Simulation summary

crystal; space group; case; theory; remark; electron affinity [eV]; expt.
zinc-blende CdSe; F-43m; (110) surface, 17.2 Å film; PBE0@PBE; -; 4.10; CdSe (P63mc): electron affinity 4.95 eV (approximate value)
Ga2TeSe; -; 2D sheet; DFT (LDA); doubtful; 4.22; -
trigonal Al3PAs2; No. 156; (11-20) surface, 6.0 Å film; DFT-PBE; -; 5.05; -
aluminium nitride (AlN); -; 2D sheet; PBE+D3; -; 2.41; -